Simulation summary

PBEsol predicts that monoclinic Ge4S2SeTe in Cm, #8 (1 GPa) has a mean atomic volume of 21.3 Å³ per atom.